r2SCAN meta-GGA run on ScFeCo(011) surface (Imma) finished: vacuum work function = 3.0 eV